DFT results

Q: What does LAK with a full core hole on r2SCAN geometries give for an O atom (neighbours Ga at 1.83 Å (which has 4 O), In at 2.11 Å (5 O), In at 2.14 Å (6 O)) in amorphous In-Ga-Zn oxide (In:Ga:Zn = 10:1:1) (defect-free, quenched sample 4, 1 eV broadening, energy scale calibrated to ZnO's measured peak) (remark: not checked against measurements; a learned potential made the glass)?
A: The O K-edge XAS peak cross-section (1st of 3 peaks) is 1.04 Mb, the cross section at the 2nd of 3 maxima in the O K-edge NEXAFS is 0.70 Mb and the σ_peak (O K-edge XAS, peak 3 of 3) is 0.67 Mb.

Task: estimate the r2SCAN-D4//ωB97X-D3(BJ) result for the electron-attachment-induced cleavage of vapor-phase OsF6 into neutral OsF5 and the atomic fluorine anion (remark: not checked against measurements).
Answer: 0 K thermochemical threshold energy 0.67 eV